{"compound": "BiSi₂NbO₈(1 0 0) surface", "space_group": "I4̄m2, No. 119", "system": "d_slab = 6.9 Å", "method": "GGA-PBE", "EA [eV]": 4.5}
{"compound": "NbSe2", "space_group": "P63/mmc", "system": "neutral Nb vacancy, 24-atom cell, Nb-rich", "method": "optB86b-vdW", "remark": "doubtful: it includes the strain energy of another functional's geometry", "formation enthalpy [eV]": 4.1}
{"compound": "Zn₂GeSiN₄", "space_group": "Pc, No. 7", "system": "Zn-site Al (site 2 of 2), doped with 25% aluminum", "method": "GGA-PBEsol", "a [Å]": 5.148, "unit-cell edge length b [Å]": 5.394, "unit-cell edge length c [Å]": 8.136, "average distance from the impurity site to the 4 nearest atoms [Å]": 1.926, "change in average atomic volume [%]": 1.108}
{"compound": "gallium antimonide (GaSb)", "system": "(1 1 0) face, d_slab = 6.6 Å", "method": "LDA", "remark": "doubtful: it includes the strain energy of another functional's geometry", "surface energy [J/m^2]": 0.7}
{"compound": "orthorhombic magnesium silicon nitride(0 1 0) surface", "space_group": "Pna2₁, No. 33", "system": "d_slab = 6.5 Å", "method": "GGA-PBE", "surface energy [J/m^2]": 1.9}
{"compound": "Be3Mn", "space_group": "Pm-3m", "system": "(111) surface, 9.3 Å film", "method": "GGA-PBEsol", "surface energy [J/m^2]": 2.7}
{"compound": "Ca₂CuAl₇", "space_group": "Cmm2, No. 35", "system": "Al-site Sn (site 5 of 5), 1 in every 21 substituted", "method": "GGA-PBEsol", "a [Å]": 5.901, "unit-cell edge length b [Å]": 5.908, "unit-cell edge length c [Å]": 11.35, "average distance from the impurity site to the 5 nearest atoms [Å]": 2.729, "change in average atomic volume [%]": 1.496}
{"compound": "zirconium silicon selenide (ZrSiSe)", "space_group": "P4/nmm, No. 129", "method": "GGA-PBEsol", "a [Å]": 3.593, "unit-cell edge length c [Å]": 8.345, "measured": "a = 3.63 Å (tetragonal)"}
{"compound": "W₃PdGe₂Si₃", "space_group": "Fmm2, No. 42", "method": "GGA-PBE", "remark": "doubtful: the cell and its end members may not have kept one structure", "formation energy referenced to the I4mm phases of WGeSi and WPdSi [meV per atom]": 94.88}
{"compound": "GeSi3", "space_group": "Pmn21", "system": "(100) surface, 5.9 Å film, hydrogen-capped", "method": "HSE06@PBE", "calculated minimum direct band gap [eV]": 3.178}
{"compound": "GeSiO₄(0 0 1) surface", "space_group": "P2₁/c, No. 14", "system": "d_slab = 4.7 Å", "method": "GGA-PBE", "surface energy [J/m^2]": 1.4}
{"compound": "InGaAlSb₃(1 0 0) surface", "space_group": "Imm2, No. 44", "system": "d_slab = 8.9 Å", "method": "GGA-PBEsol", "calculated minimum direct band gap [eV]": 0.597}
{"compound": "Al₃GaO₆", "space_group": "Cm, No. 8", "system": "neutral missing Al atom (site 2 of 3), 30-atom simulation cell", "method": "GGA-PBE", "total spin magnetic moment of the cell [Bohr magnetons]": 3, "maximum atom-resolved spin moment [Bohr magnetons]": 0.633}
{"compound": "WMoTe₄", "space_group": "Pmma, No. 51", "system": "nanosheet, thickness 1 layer", "method": "revTPSS", "EA [eV]": 3.7}
{"compound": "TiVTe4", "space_group": "P2/m", "system": "sheet, 2 layers", "method": "rVV10", "cleavage energy Ecl [J/m^2]": 0.5}
{"compound": "boron nitride (BN)", "space_group": "P6̄m2, No. 187", "method": "LDA", "conduction-band effective mass [m_e]": 0.85}